Relaxed structures from a DFT study of these cases:
- an N vacancy with added 2 H near the interface of SiO2 on the polar faces of GaN
- an N vacancy near the interface of SiO2 on the polar faces of GaN

They can include metastable forms and reference structures, such as a clean host or a free molecule. Learned potentials proposed many of the starting structures, and made any amorphous part.

A periodic cell (Ga79H8N74O73Si33, net moment 1 μB), relaxed in r2SCAN:
267
Lattice="11.4786 0 0 -0.4415 11.4701 0 0.483 -0.349 25.1699" pbc="T T T"
N 2.292 8.87 0.429
N 8.451 7.226 0.502
N 4.587 11.134 0.59
N 9.37 4.204 0.69
N 6.241 4.904 0.738
N 3.215 5.755 0.707
N 0.108 6.501 0.706
N 5.403 8.033 0.677
N 1.879 0.485 0.846
N 1.004 3.492 0.838
N 10.701 9.587 0.816
N 7.712 10.373 0.826
N 10.306 1.213 0.895
N 7.187 1.947 0.886
N 4.102 2.749 0.96
Ga 10.246 7.758 1.241
Ga 4.065 9.37 1.207
Ga 3.714 0.907 1.335
Ga 11.112 4.759 1.347
Ga 8.006 5.455 1.258
Ga 1.872 7.082 1.251
Ga 7.189 8.57 1.314
Ga 1.02 10.113 1.311
Ga 6.75 0.134 1.37
Ga 8.966 2.454 1.427
Ga 2.754 4.021 1.432
Ga 4.989 6.225 1.363
Ga 0.554 1.73 1.491
Ga 5.873 3.209 1.518
Ga 9.443 10.913 1.476
N 8.05 5.52 3.249
N 1.894 7.069 3.232
N 10.245 7.801 3.231
N 4.085 9.341 3.21
N 6.743 0.146 3.332
N 3.676 0.916 3.319
N 11.137 4.744 3.304
N 4.978 6.279 3.306
N 7.18 8.561 3.268
N 1.019 10.095 3.27
N 0.574 1.705 3.411
N 8.94 2.463 3.38
N 5.862 3.215 3.432
N 2.758 4.003 3.366
N 9.405 10.874 3.399
Ga 1.909 0.407 3.946
Ga 3.207 5.797 3.944
Ga 0.118 6.543 3.878
Ga 8.5 7.287 3.92
Ga 5.404 8.072 3.913
Ga 2.343 8.835 3.919
Ga 10.735 9.573 3.921
Ga 10.277 1.197 4.011
Ga 7.182 1.922 4.005
Ga 4.078 2.704 3.994
Ga 0.989 3.502 3.992
Ga 9.369 4.265 3.953
Ga 6.307 5.021 3.972
Ga 7.625 10.341 3.955
Ga 4.538 11.103 3.951
N 0.133 6.538 5.843
N 1.897 0.416 5.896
N 7.167 1.935 5.945
N 4.077 2.719 5.946
N 0.986 3.491 5.925
N 9.367 4.271 5.906
N 6.297 5.025 5.923
N 3.221 5.79 5.893
N 8.506 7.305 5.888
N 5.419 8.068 5.889
N 2.348 8.841 5.883
N 10.746 9.601 5.869
N 7.624 10.347 5.912
N 4.544 11.11 5.919
N 10.274 1.191 5.956
Ga 3.651 0.918 6.546
Ga 0.585 1.694 6.547
Ga 8.932 2.48 6.534
Ga 2.745 4.017 6.545
Ga 11.141 4.767 6.534
Ga 1.891 7.055 6.512
Ga 10.298 7.822 6.472
Ga 7.179 8.573 6.547
Ga 1.023 10.113 6.537
Ga 9.4 10.848 6.527
Ga 6.752 0.148 6.575
Ga 5.855 3.238 6.557
Ga 8.048 5.532 6.568
Ga 4.975 6.292 6.573
Ga 4.107 9.331 6.567
N 10.324 7.851 8.402
N 6.767 0.147 8.543
N 3.652 0.926 8.498
N 0.592 1.683 8.501
N 8.91 2.491 8.463
N 5.851 3.252 8.51
N 2.715 4.029 8.482
N 11.129 4.759 8.483
N 8.029 5.548 8.543
N 4.977 6.285 8.544
N 1.901 7.056 8.451
N 7.193 8.568 8.527
N 4.128 9.329 8.545
N 1.042 10.133 8.498
N 9.405 10.844 8.476
Ga 10.251 1.203 9.005
Ga 8.584 7.33 9.035
Ga 7.165 1.964 9.145
Ga 4.047 2.753 9.059
Ga 9.36 4.257 9.139
Ga 0.133 6.556 9.067
Ga 2.322 8.816 9.123
Ga 10.767 9.61 9.128
Ga 4.541 11.147 9.131
Ga 1.91 0.427 9.201
Ga 0.965 3.479 9.157
Ga 6.266 5.01 9.245
Ga 3.193 5.787 9.182
Ga 5.453 8.037 9.212
Ga 7.668 10.336 9.196
H 8.88 7.441 10.653
N 10.193 1.226 10.887
N 3.969 2.777 10.94
N 0.103 6.572 10.967
N 7.12 1.952 11.101
N 0.879 3.436 11.132
N 9.295 4.273 11.069
N 3.158 5.78 11.106
N 2.325 8.815 11.067
N 10.825 9.635 11.096
N 4.522 11.161 11.125
N 5.407 8.045 11.235
N 7.724 10.288 11.169
N 1.928 0.448 11.263
N 6.164 4.953 11.277
Ga 4.066 9.358 11.475
Ga 6.791 0.147 11.728
Ga 3.733 1.072 11.744
Ga 0.42 1.603 11.656
Ga 8.907 2.453 11.697
Ga 5.689 3.101 11.736
Ga 11.083 4.814 11.66
Ga 10.397 7.856 11.713
Ga 9.521 10.938 11.66
Ga 2.666 4 11.78
Ga 1.837 7.022 11.816
Ga 7.919 5.395 11.908
Ga 1.093 10.096 11.886
Ga 4.842 6.261 11.974
Ga 7.121 8.575 12.06
H 9.604 7.808 13.021
O 10.952 0.289 13.164
O 4.853 2.064 13.212
H 2.66 3.922 13.301
H 1.666 7.019 13.326
O 11.094 5.256 13.406
O 6.653 -0.041 13.49
O 9.022 2.034 13.462
O 8.401 5.223 13.597
O 1.479 9.778 13.627
O 4.767 6.299 13.8
O 7.19 8.976 13.816
Si 9.861 0.912 14.266
Si 9.821 5.329 14.365
Si 7.019 10.448 14.475
Si 4.926 2.463 14.817
O 8.495 11.126 14.752
O 6.103 3.602 14.887
O 3.213 8.098 14.875
Si 2.39 9.493 14.916
O 3.531 10.662 14.939
Si 3.913 6.658 15.132
O 3.468 2.99 15.268
O 9.781 6.692 15.276
O 9.902 4.105 15.398
O 2.74 5.532 15.36
O 10.662 1.573 15.503
O 5.319 1.249 15.792
O 0.923 3.509 15.813
O 6.075 10.366 15.799
Si 2.446 4.049 15.949
O 7.461 5.745 16.037
Si 4.66 11.128 16.012
Si 10.874 3.065 16.123
Si 6.829 4.238 16.205
O 1.54 9.527 16.277
Si 8.643 6.832 16.414
O 4.795 6.756 16.531
O 8.284 8.417 16.618
O 7.855 3.157 16.828
O 10.524 9.853 16.867
O 5.636 4.416 17.296
O 2.708 4.077 17.52
Si 0.522 9.573 17.504
Si 9.05 9.569 17.484
O 4.1 10.808 17.492
O 10.349 3.059 17.674
O 8.129 10.889 17.702
Si 5.299 5.907 17.848
O 9.184 6.374 17.875
Si 8.782 3.069 18.166
O 0.554 8.16 18.319
O 0.952 10.785 18.513
O 6.645 6.393 18.664
Si 2.784 4.844 18.918
O 4.102 5.797 18.929
Si 4.816 -0.221 19.027
Si 7.972 0.185 19.022
O 8.466 1.715 18.97
O 9.392 9.098 19.004
O 6.383 0.11 19.117
O 8.363 4.3 19.149
O 1.481 5.773 19.149
Si 8.17 5.913 19.06
O 4.008 1.156 19.316
Si 1.003 7.252 19.588
Si 1.175 -0.167 20.043
O 2.89 3.642 19.973
O 3.954 10.017 20.01
O 1.648 1.361 20.301
Si 3.116 2.086 20.307
O 2.27 7.972 20.285
Si 9.439 10.029 20.34
O 8.099 10.922 20.36
O 10.653 11.096 20.399
O 8.613 6.588 20.455
O 11.249 7.04 20.639
Si 2.821 9.336 20.955
O 1.596 10.389 21.056
Si 9.798 7.31 21.291
O 9.567 8.904 21.476
O 3.935 2.2 21.694
O 5.348 0.048 22.315
O 3.233 8.943 22.484
Si 4.83 1.479 22.806
O 9.669 6.728 22.827
O 5.739 8.965 23.39
O 4.915 4.472 23.498
O 11.069 4.58 23.535
O 2.323 5.058 23.548
O 1.103 7.66 23.507
O 6.045 2.24 23.575
O 9.767 2.232 23.609
O 8.358 4.417 23.621
O 6.976 6.571 23.647
O 1.122 1.209 23.723
O 7.786 -0.238 23.786
O 4.279 6.916 23.789
O 8.335 8.645 23.803
Si 2.269 8.714 23.785
Ga 5.599 10.704 23.759
O 9.913 10.666 23.811
Ga 0.753 5.906 23.912
Si 8.532 7.059 23.928
O 1.617 10.212 23.876
O 3.705 1.022 23.956
Si 9.786 3.772 24.034
Ga 6.6 4.011 23.956
Ga 10.855 0.907 24.09
Si 3.774 5.392 24.078
Si 5.736 7.567 24.074
Si 8.445 10.18 24.223
Si 2.305 0.289 24.255
H 7.639 1.57 25.03
H 1.499 3.089 24.984
H 11.132 9.359 24.969
H 4.667 2.429 25.114

A periodic cell (Ga79H8N74O73Si33, charge +2, net moment 1 μB), relaxed in r2SCAN:
267
Lattice="11.4786 0 0 -0.4415 11.4701 0 0.483 -0.349 25.1699" pbc="T T T"
N 2.304 8.88 0.431
N 8.462 7.235 0.519
N 4.602 11.149 0.589
N 9.389 4.215 0.701
N 6.256 4.918 0.742
N 3.229 5.769 0.714
N 0.122 6.511 0.717
N 5.418 8.051 0.679
N 1.896 0.493 0.849
N 1.021 3.504 0.845
N 10.718 9.596 0.824
N 7.731 10.389 0.839
N 10.325 1.219 0.902
N 7.207 1.96 0.887
N 4.12 2.761 0.964
Ga 1.886 7.096 1.249
Ga 10.261 7.769 1.241
Ga 4.078 9.386 1.196
Ga 3.731 0.919 1.327
Ga 8.022 5.463 1.258
Ga 7.204 8.585 1.315
Ga 1.037 10.123 1.31
Ga 6.765 0.148 1.362
Ga 8.987 2.462 1.421
Ga 2.772 4.034 1.428
Ga 11.131 4.77 1.351
Ga 5.005 6.241 1.355
Ga 0.573 1.74 1.488
Ga 5.893 3.221 1.51
Ga 9.464 10.923 1.482
N 1.912 7.086 3.241
N 10.266 7.814 3.242
N 4.106 9.356 3.212
N 6.769 0.158 3.337
N 3.696 0.928 3.322
N 11.164 4.761 3.318
N 8.076 5.53 3.26
N 5.001 6.297 3.307
N 7.205 8.573 3.278
N 1.036 10.107 3.281
N 0.599 1.72 3.416
N 8.969 2.471 3.383
N 5.889 3.227 3.432
N 2.783 4.019 3.37
N 9.434 10.882 3.414
Ga 1.93 0.418 3.938
Ga 9.396 4.271 3.943
Ga 3.23 5.817 3.929
Ga 0.138 6.562 3.879
Ga 8.524 7.297 3.917
Ga 5.428 8.09 3.899
Ga 2.366 8.851 3.911
Ga 10.756 9.578 3.93
Ga 7.652 10.354 3.949
Ga 4.562 11.117 3.935
Ga 10.307 1.207 4.004
Ga 7.211 1.935 3.991
Ga 4.103 2.718 3.973
Ga 1.016 3.514 3.985
Ga 6.328 5.034 3.955
N 1.921 0.427 5.906
N 7.208 1.951 5.943
N 4.11 2.735 5.935
N 1.023 3.508 5.934
N 9.406 4.27 5.909
N 6.322 5.039 5.919
N 3.252 5.817 5.892
N 0.152 6.566 5.867
N 8.531 7.309 5.904
N 5.452 8.092 5.893
N 2.377 8.861 5.889
N 10.767 9.596 5.9
N 7.662 10.358 5.922
N 4.574 11.128 5.918
N 10.316 1.199 5.965
Ga 6.786 0.164 6.546
Ga 3.681 0.937 6.513
Ga 0.618 1.712 6.541
Ga 8.975 2.48 6.525
Ga 5.889 3.248 6.523
Ga 2.79 4.041 6.512
Ga 11.175 4.788 6.513
Ga 8.082 5.525 6.537
Ga 5.01 6.317 6.543
Ga 1.919 7.078 6.501
Ga 10.303 7.826 6.508
Ga 7.214 8.586 6.534
Ga 4.136 9.352 6.547
Ga 1.046 10.122 6.529
Ga 9.437 10.864 6.528
N 6.811 0.169 8.522
N 3.687 0.955 8.478
N 0.642 1.719 8.53
N 8.97 2.473 8.476
N 5.892 3.259 8.493
N 2.785 4.072 8.462
N 11.175 4.791 8.475
N 8.074 5.501 8.522
N 5.033 6.327 8.542
N 1.934 7.086 8.456
N 10.29 7.84 8.493
N 7.239 8.584 8.547
N 1.057 10.135 8.51
N 9.455 10.862 8.495
N 4.163 9.357 8.552
Ga 10.309 1.202 9.034
Ga 4.093 2.776 9.027
Ga 1.961 0.428 9.149
Ga 7.209 1.977 9.111
Ga 1.039 3.547 9.094
Ga 9.433 4.232 9.108
Ga 3.249 5.83 9.141
Ga 0.168 6.583 9.071
Ga 8.546 7.276 9.054
Ga 2.359 8.843 9.115
Ga 4.585 11.187 9.083
Ga 6.303 5.016 9.176
Ga 5.498 8.087 9.182
Ga 10.783 9.607 9.155
Ga 7.71 10.368 9.168
H 8.47 6.996 10.826
N 4.045 2.83 10.922
N 10.33 1.229 10.962
N 0.194 6.609 10.973
N 7.178 2.013 11.088
N 1.011 3.554 11.093
N 9.437 4.202 11.062
N 3.277 5.852 11.089
N 2.381 8.864 11.075
N 10.86 9.632 11.123
N 7.769 10.423 11.127
N 4.57 11.233 11.063
N 1.997 0.476 11.272
N 6.268 5.016 11.258
N 5.497 8.137 11.285
Ga 0.592 1.742 11.433
Ga 4.105 9.449 11.449
Ga 6.806 0.254 11.718
Ga 3.792 1.118 11.71
Ga 8.989 2.413 11.713
Ga 5.758 3.158 11.702
Ga 11.181 4.867 11.661
Ga 8.09 5.365 11.717
Ga 9.567 10.931 11.719
Ga 2.785 4.072 11.757
Ga 4.963 6.336 11.845
Ga 1.93 7.073 11.802
Ga 10.529 7.866 11.885
Ga 1.116 10.128 11.889
Ga 6.941 9.053 12.189
O 4.936 2.012 13.18
O 6.091 10.719 13.245
H 2.827 4.021 13.278
H 1.829 6.942 13.312
O 10.633 -0.094 13.382
O 8.787 1.815 13.418
O 11.058 5.476 13.367
O 8.368 5.559 13.454
O 1.368 9.645 13.617
O 7.419 8.741 13.916
O 4.917 6.409 13.954
Si 9.637 0.769 14.333
Si 9.76 5.445 14.304
H 5.838 6.344 14.277
Si 6.932 10.173 14.579
Si 4.905 2.403 14.794
O 6.024 3.604 14.891
O 3.144 8.072 14.936
Si 2.257 9.461 14.935
O 3.36 10.663 14.942
O 8.129 11.176 14.972
O 9.813 4.067 15.139
O 3.425 2.886 15.249
O 2.779 5.447 15.309
Si 3.825 6.676 15.308
O 9.731 6.695 15.343
O 10.503 1.561 15.45
O 5.359 1.137 15.681
O 0.847 3.491 15.677
O 5.829 10.104 15.749
Si 2.387 3.961 15.911
Si 10.769 3.074 15.985
O 7.348 5.753 15.964
Si 4.532 11.056 16.002
Si 6.756 4.227 16.219
O 1.407 9.478 16.282
Si 8.546 6.822 16.431
O 8.157 8.394 16.638
O 4.722 6.753 16.657
O 7.81 3.174 16.803
O 10.398 9.834 16.882
O 5.563 4.391 17.302
O 10.289 3.154 17.546
O 2.601 4.041 17.482
Si 8.931 9.543 17.516
Si 0.398 9.562 17.525
O 4.008 10.828 17.495
O 7.967 10.827 17.71
O 9.063 6.324 17.875
Si 5.223 5.837 17.959
Si 8.757 3.061 18.134
O 0.45 8.152 18.335
O 0.843 10.784 18.507
O 6.572 6.316 18.743
O 8.482 1.677 18.892
Si 2.647 4.777 18.913
Si 4.734 -0.199 19.038
Si 7.886 0.183 19.026
O 4.001 5.684 18.983
O 9.278 9.068 19.025
O 6.293 0.183 19.114
O 1.373 5.751 19.088
Si 8.116 5.858 19.111
O 8.322 4.247 19.16
O 3.899 1.161 19.301
Si 0.946 7.234 19.581
O 2.696 3.577 19.961
O 3.881 10.027 20.001
Si 1.084 -0.228 20.066
O 2.267 7.91 20.221
Si 3.021 2.049 20.343
O 1.584 1.275 20.392
Si 9.336 10.01 20.36
O 8.002 10.917 20.363
O 10.555 11.066 20.403
O 8.596 6.537 20.482
O 11.221 7.047 20.664
Si 2.768 9.281 20.927
O 1.481 10.258 21.026
Si 9.766 7.295 21.315
O 9.477 8.881 21.486
O 3.911 2.214 21.679
O 5.338 0.068 22.305
O 3.209 8.9 22.445
Si 4.826 1.504 22.795
O 9.668 6.728 22.85
O 5.725 8.982 23.385
O 4.923 4.488 23.502
O 11.082 4.584 23.54
O 1.089 7.676 23.528
O 9.772 2.237 23.627
O 6.051 2.26 23.552
O 8.372 4.431 23.636
O 2.331 5.074 23.555
O 1.131 1.215 23.73
O 6.977 6.579 23.653
Ga 5.608 10.726 23.742
O 7.796 -0.231 23.792
O 4.283 6.933 23.799
O 8.326 8.648 23.832
Si 2.275 8.715 23.777
O 9.923 10.666 23.815
Ga 0.758 5.916 23.918
Si 8.53 7.062 23.949
O 1.662 10.228 23.864
O 3.714 1.055 23.96
Si 9.799 3.78 24.041
Ga 6.61 4.026 23.95
Ga 10.866 0.909 24.09
Si 3.782 5.407 24.081
Si 5.741 7.585 24.073
Si 8.455 10.187 24.233
Si 2.322 0.304 24.257
H 7.665 1.581 25.03
H 1.514 3.104 24.99
H 11.145 9.366 24.976
H 4.681 2.442 25.118

A periodic cell (Ga79H8N74O73Si33, charge +3), relaxed in r2SCAN:
267
Lattice="11.4786 0 0 -0.4415 11.4701 0 0.483 -0.349 25.1699" pbc="T T T"
N 2.309 8.862 0.437
N 8.461 7.214 0.53
N 4.601 11.132 0.598
N 9.389 4.196 0.711
N 3.233 5.75 0.719
N 0.125 6.493 0.723
N 5.418 8.033 0.687
N 6.257 4.899 0.754
N 10.715 9.575 0.831
N 1.893 0.473 0.854
N 10.324 1.202 0.909
N 7.205 1.943 0.901
N 1.02 3.482 0.851
N 7.728 10.374 0.856
N 4.121 2.74 0.974
Ga 1.89 7.078 1.248
Ga 10.26 7.747 1.242
Ga 4.079 9.368 1.198
Ga 3.727 0.898 1.328
Ga 8.022 5.443 1.263
Ga 7.203 8.568 1.317
Ga 1.037 10.102 1.305
Ga 6.762 0.131 1.37
Ga 8.987 2.443 1.427
Ga 2.773 4.013 1.426
Ga 11.132 4.75 1.35
Ga 5.007 6.223 1.359
Ga 0.572 1.718 1.491
Ga 5.891 3.203 1.521
Ga 9.464 10.905 1.485
N 1.915 7.061 3.248
N 4.107 9.333 3.22
N 6.765 0.136 3.349
N 3.692 0.904 3.331
N 11.161 4.733 3.325
N 8.074 5.506 3.272
N 5.003 6.273 3.316
N 10.265 7.789 3.252
N 7.204 8.55 3.288
N 1.036 10.084 3.282
N 0.596 1.692 3.425
N 8.966 2.447 3.396
N 5.885 3.205 3.448
N 2.78 3.993 3.372
N 9.432 10.86 3.422
Ga 1.926 0.391 3.941
Ga 9.392 4.246 3.945
Ga 3.233 5.787 3.924
Ga 0.14 6.533 3.872
Ga 8.521 7.274 3.917
Ga 5.426 8.067 3.9
Ga 2.365 8.83 3.907
Ga 10.757 9.557 3.922
Ga 7.65 10.332 3.949
Ga 4.558 11.093 3.938
Ga 10.304 1.182 4.01
Ga 7.207 1.911 3.997
Ga 4.098 2.692 3.977
Ga 1.016 3.486 3.982
Ga 6.327 5.011 3.962
N 1.914 0.394 5.918
N 4.101 2.704 5.948
N 1.022 3.473 5.936
N 9.394 4.242 5.924
N 6.324 5.012 5.94
N 3.259 5.778 5.891
N 0.158 6.526 5.87
N 8.53 7.282 5.922
N 5.448 8.064 5.905
N 2.374 8.839 5.892
N 10.767 9.574 5.896
N 7.659 10.333 5.931
N 4.569 11.099 5.928
N 10.309 1.17 5.982
N 7.2 1.922 5.957
Ga 6.778 0.134 6.548
Ga 3.674 0.905 6.518
Ga 0.615 1.681 6.542
Ga 8.965 2.449 6.53
Ga 5.878 3.218 6.525
Ga 2.782 4.01 6.518
Ga 11.17 4.742 6.498
Ga 8.079 5.501 6.543
Ga 5.007 6.288 6.545
Ga 1.936 7.048 6.473
Ga 10.317 7.802 6.475
Ga 7.207 8.564 6.528
Ga 1.038 10.091 6.535
Ga 9.434 10.829 6.529
Ga 4.131 9.324 6.55
N 1.966 7.051 8.423
N 6.797 0.133 8.531
N 3.67 0.913 8.49
N 0.633 1.682 8.542
N 8.954 2.443 8.493
N 5.872 3.23 8.503
N 2.764 4.036 8.482
N 11.158 4.726 8.471
N 10.326 7.806 8.464
N 1.038 10.094 8.537
N 9.451 10.814 8.51
N 8.072 5.495 8.586
N 5.031 6.296 8.553
N 7.239 8.557 8.565
N 4.158 9.322 8.567
Ga 10.301 1.16 9.022
Ga 4.07 2.733 9.031
Ga 0.208 6.519 8.966
Ga 8.582 7.282 8.98
Ga 7.185 1.941 9.104
Ga 1.024 3.497 9.113
Ga 9.416 4.2 9.112
Ga 3.25 5.792 9.148
Ga 2.352 8.802 9.111
Ga 4.572 11.15 9.091
Ga 1.943 0.389 9.162
Ga 6.285 4.982 9.18
Ga 5.494 8.052 9.189
Ga 10.773 9.559 9.176
Ga 7.699 10.346 9.18
N 0.276 6.512 10.845
N 10.31 1.148 10.944
N 3.983 2.762 10.931
H 8.873 7.26 10.959
N 7.142 1.98 11.081
N 9.409 4.152 11.109
N 3.28 5.802 11.106
N 2.354 8.811 11.079
N 7.744 10.394 11.14
N 4.543 11.188 11.084
N 0.958 3.504 11.165
N 10.789 9.471 11.217
N 1.943 0.4 11.283
N 6.207 4.948 11.257
N 5.484 8.1 11.301
Ga 0.548 1.671 11.493
Ga 4.074 9.402 11.452
Ga 11.145 4.869 11.599
Ga 10.462 7.623 11.647
Ga 6.778 0.224 11.726
Ga 3.737 1.048 11.716
Ga 8.97 2.315 11.677
Ga 5.69 3.082 11.708
Ga 9.539 10.862 11.746
Ga 2.762 4.029 11.779
Ga 7.97 5.089 11.843
Ga 1.927 7.021 11.781
Ga 4.95 6.307 11.874
Ga 1.073 10.042 11.918
Ga 6.897 9.046 12.214
O 10.553 6.168 13.005
O 4.928 2.002 13.199
H 2.818 3.986 13.302
H 1.713 6.879 13.287
O 6.107 10.697 13.265
O 10.664 -0.015 13.354
O 8.73 1.816 13.4
O 8.094 5.609 13.523
O 1.408 9.683 13.648
O 4.966 6.437 13.947
O 7.493 8.756 13.912
Si 9.566 5.689 14.23
Si 9.641 0.82 14.311
H 5.891 6.346 14.252
Si 6.983 10.178 14.595
Si 4.925 2.416 14.81
O 10.051 4.254 14.772
O 5.998 3.665 14.882
O 3.175 8.091 14.892
Si 2.298 9.488 14.96
O 3.405 10.684 14.986
O 8.184 11.191 14.963
O 3.457 2.891 15.301
O 2.849 5.469 15.283
Si 3.872 6.715 15.3
O 10.487 1.71 15.365
O 9.61 6.828 15.35
O 0.908 3.565 15.572
O 5.422 1.161 15.687
Si 10.812 3.236 15.821
O 5.882 10.121 15.763
Si 2.434 4.004 15.911
O 7.298 5.845 15.998
Si 4.591 11.082 16.028
Si 6.719 4.302 16.208
O 1.445 9.481 16.303
Si 8.459 6.94 16.482
O 7.846 3.281 16.699
O 4.743 6.809 16.659
O 8.102 8.512 16.672
O 10.42 9.853 16.87
O 5.554 4.437 17.32
O 10.29 3.406 17.356
O 2.55 4.123 17.485
Si 0.415 9.575 17.535
Si 8.952 9.631 17.53
O 4.095 10.862 17.528
O 8.016 10.933 17.696
O 9.044 6.445 17.89
Si 8.801 3.184 18.029
Si 5.22 5.894 17.973
O 0.448 8.159 18.328
O 0.85 10.794 18.521
O 8.589 1.786 18.779
O 6.564 6.373 18.758
Si 2.644 4.83 18.934
Si 7.957 0.31 19.003
O 3.986 5.757 18.976
O 9.296 9.16 19.037
Si 4.817 -0.153 19.071
O 6.363 0.311 19.122
O 8.338 4.323 19.09
Si 8.113 5.929 19.121
O 1.371 5.788 19.171
O 3.933 1.174 19.331
Si 0.951 7.292 19.609
O 2.768 3.617 19.955
O 3.996 10.045 20.017
Si 1.135 -0.178 20.075
O 2.271 8.003 20.208
O 1.585 1.352 20.343
Si 3.046 2.082 20.348
O 8.082 11.069 20.348
Si 9.36 10.083 20.385
O 8.599 6.575 20.498
O 10.631 11.069 20.477
O 11.217 7.147 20.687
Si 2.841 9.34 20.932
O 1.615 10.387 21.037
Si 9.755 7.355 21.336
O 9.412 8.931 21.5
O 3.904 2.223 21.706
O 5.345 0.069 22.308
O 3.236 8.911 22.451
Si 4.822 1.499 22.81
O 9.673 6.751 22.857
O 5.726 8.971 23.395
O 4.934 4.487 23.499
O 11.078 4.58 23.547
O 1.116 7.652 23.518
O 9.77 2.225 23.634
O 6.045 2.251 23.577
O 8.376 4.432 23.648
O 2.335 5.046 23.564
O 1.129 1.194 23.733
O 6.974 6.563 23.658
Ga 5.607 10.716 23.744
O 7.795 -0.242 23.806
O 4.276 6.925 23.807
Si 2.293 8.699 23.773
O 9.92 10.648 23.832
Ga 0.767 5.899 23.919
O 8.312 8.632 23.862
O 1.657 10.202 23.874
O 3.715 1.03 23.971
Si 9.8 3.769 24.048
Ga 6.614 4.016 23.959
Si 8.527 7.045 23.959
Ga 10.863 0.894 24.093
Si 3.786 5.392 24.083
Si 5.739 7.572 24.078
Si 8.45 10.172 24.247
Si 2.319 0.281 24.259
H 7.661 1.566 25.044
H 1.513 3.08 24.996
H 11.142 9.346 24.983
H 4.694 2.42 25.128
